Computed values

1. the gas-phase dissociative ionization e⁻ + PO2(OH) → PO(OH) + O⁺ + 2 e⁻: B2GP-PLYP-D3(BJ)//ωB97X-D3(BJ) (remark: not checked against measurements) 0 K thermochemical limit for the reaction 18.53 eV
2. organosilicate glass (SiCOH) with two methyl groups to three Si (modelled as Si27C18O45H54), reaction Si-CH3 + HF → Si-F + CH4 of one molecule with one Si-CH3 bond, at one 1.83 Å bond picked for a low transition state, with the attacked Si bonded to 3 O and 1 C, and the leaving C to 3 H and 1 Si at angles of 109°, 110° and 113° to the bond: r2SCAN on r2SCAN+rVV10 geometries (remark: barely checked against measurements; the glass is a bond-switching model; probably about 0.2 eV too low, to judge by coupled cluster on molecules) relative TS energy ΔETS (w.r.t. the gas-phase reactant and guest-free glass) 1.46 eV, activation barrier ΔE‡ referenced to the molecule's most stable precursor state at the bond 1.75 eV
3. Si at the coincidence interface of Cu(111) with Ti-terminated TiN(111), most stable site, one solute atom per 0.66 nm², matched at 4:3 surface cells, rotated by 30°, TiN strained by -2.4% and -2.4%: r2SCAN (remark: an idealized interface, with no sites tried inside the TiN) minimum Si-Cu distance from the solute 2.36 angstrom, minimum Si-Ti distance from the solute 2.73 angstrom, net atomic charge of the Si solute (Bader) -0.39 e, Hirshfeld magnetic moment of the Si solute 0.00 μ_B, Voronoi volume of the Si solute 12.0 Å³
4. the reaction cyclo[C(CHCH3)CHCHCHCH]* → cyclo[C(CHCH2)CHCHCHCH]* + H* on Ru(0001): rev-vdW-DF2 C-H bond length in the transition state (breaking bond) 1.38 angstrom, ν_imag of the transition state (magnitude, slab frozen) 489 cm⁻¹, transition-state net Bader charge of the adsorbate -0.46 e, ZPE difference between transition state and initial state -0.13 eV
5. bond scission of adsorbed CH3CH that gives CH2CH* and H* on molybdenum (111): harmonic transition-state theory on r2SCAN+rVV10//rev-vdW-DF2 (remark: the same calculation in rev-vdW-DF2 missed its lab check on barriers) log10(kf/s⁻¹) at 200 °C 11.2, log10(kf/s⁻¹) at 300 °C 11.3, log10(kf/s⁻¹) at 400 °C 11.4, log10 of the reverse rate constant in s⁻¹ at 300 °C, per site at unit coverages 6.3
6. gaseous YCl2, name: yttrium dichloride: ωB97M-V without VV10//ωB97X-D3(BJ) net dipole moment 2.98 D
7. interstitial O in an amorphous Al2O3 stack with W(110) electrodes on both sides and 6.2 extra O per nm², at interface 1, 8.6 Å from the electrode's outer plane, in amorphous Al2O3, 8.8×10¹³ per cm²: LAK (remark: one site in one model; unstable Bader basins) Bader charge transfer from defect to electrode, in electrons gained by the electrode -1.00, Bader partial charge of O -1.71 e
8. germanium, substitutional calcium: DD-RSH-CAM (remark: an unsure finite-size correction; spin-orbit coupling matters here, and is left out; may be too deep; a charge may not be stable; this method missed its lab check) trap level Et − Ev (2-/-) 0.25 eV, trap depth Ec − Et (2-/-) 0.47 eV
9. α-cristobalite SiO2(101) with 4.9 single silanols per nm², C atom (in C10H25HfN2O; bonded to 3 H and C; one of 5 alike) of the adsorbed product of the step O-Hf(NEtMe)3* + tBuOH → O-Hf(NEtMe)2(OtBu)* + HNEtMe (earlier: Hf(NEtMe)4 binds at O-H and loses NEtMe as HNEtMe), coverage 0.61 per nm²: r2SCAN ΔSCF on r2SCAN+rVV10 geometries (remark: its lab check passed, but had no case like this; the product may have lower forms) BE(C 1s) relative to E_vac of the surface prior to adsorption (single-line experimental calibration) 289.93 eV
10. amorphous Si3N4 with 4.3 NH2 and 4.3 NH per 100 Å² of surface, Mo(CO)6 adsorbed on a full inhibitor layer of benzenethiol (bound by PhSH + NH2* → C6H5S* + NH3; 3.4 per nm²), less one molecule per cell,, 10 Pa gas pressure, 1.16 nm² cell: transition-state theory on HSE06-D3(BJ)//r2SCAN+rVV10 (remark: not checked against measurements; one patch of a glass that a learned potential made; the slab has a lower form; with estimated vibrations) log10 θ_mol,eq (fractional, non-reactive) at 250 °C -8.0
11. orthorhombic disilicon dinitride oxide [Cmc2_1], boron-for-silicon substitution paired with a vacancy on the oxygen sublattice, charge 0, spin 1/2, about C1 symmetry, nucleus: N with 3 Si at 1.72 to 1.73 Å, 1.73 Å from the atom with the most spin: DD-PBE0 on HSE06 geometries isotropic ¹⁴N hfcc 22.7 MHz, nitrogen-14 anisotropic hyperfine parameter (A∥ − a)/2 3.47 MHz, ¹⁴N NQCC -2.15 MHz, Voronoi spin population of the atom 0.068 electrons
12. fluorinated β-Ga2O3(010), θ(F) = 11.6 nm⁻², reaction Ga(SCH3)3* → Ga vacancy + Ga(SCH3)3(g) at a top Ga atom (originally bonded to 3 F and 2 O), cell area 1.37 nm²: HSE06-D3(BJ)//r2SCAN+rVV10 (remark: not checked against measurements; a state may be metastable; the surface is metastable, as it has a lower form) desorption energy (E_des) of the etch product 5.17 eV